crystal & system & theory & remark & stable charge across the gap of amorphous InGaZnO4 [e] \\
\hline
O vacancy with added H and F near the a-Al2O3/a-InGaZnO4 interface & 2.4 Å into the amorphous InGaZnO4 from interface 1 & HSE06 hybrid DFT & one site in one model; shallow levels aren't counted & 2 \\
an O vacancy near the interface of amorphous SiO2 on amorphous InGaZnO4 & 0.7 Å into the amorphous InGaZnO4 from interface 2, at a site bonded to 1 In + 1 Si + 1 Zn & HSE06 hybrid DFT & one site in one model; shallow levels aren't counted; a lower structure may be missing & 2 \\